compound  space group  method  result
tetragonal LiAgAl<sub>2</sub>Te<sub>4</sub>  I-4, tetragonal  PBEsol  incompressibility 38 GPa
trigonal ScIn<sub>3</sub>Ga<sub>2</sub>N<sub>6</sub>  P3m1, trigonal  r2SCAN  cell volume per atom 14.0 A^3/atom